A neutral Ga vacancy in InGaSSe (C2/m) (24-atom cell, from the pure elements) was studied in r2SCAN+D3(BJ)-ATM, where its formation energy E_f equals 3.19 eV.
Within optB88-vdW, a neutral V_Sc center (site 2 of 4) in Sc4Al3N7 (Cm) (relative to the pure elements, supercell of 42 atoms) (remark: doubtful: it includes the strain energy of another functional's geometry) is found to have a formation energy E_f of 8.68 eV.